Computed values

formula	case	method	remark	barrier to reach the tetragonal phase [meV per formula unit]
Ga-substituted polar orthorhombic Hf0.25Zr0.75O2 with Ga on 12.5% of cation sites and 3.12% of the O sites vacant to compensate it	stress-free, one quasi-random Zr21Hf7Ga4O62 cell, uniform polarization reversal through the tetragonal structure	HSE06 on r2SCAN+rVV10 geometries	not checked against measurements; the polar phase is strongly distorted; the reversed state isn't stable	8.0
polar Pca2₁ ZrO2 with anion-site C at 3.12% and charge-compensating O vacancies at 3.12% of the O sites	stress-free, Zr32C2O60 cell, uniform polarization reversal through the tetragonal structure	r2SCAN+rVV10	not checked against measurements; the reversed state isn't stable	14.3
Ga-substituted polar orthorhombic ZrO2 with Ga on 6.25% of cation sites and 1.56% of the O sites vacant to compensate it	(111) film at +3% biaxial strain, one quasi-random Zr30Ga2O63 cell, uniform polarization reversal through the tetragonal structure	HSE06 on r2SCAN+rVV10 geometries	not checked against measurements; the polar phase is strongly distorted; the tetragonal structure is distorted; the reversed state isn't stable	11.0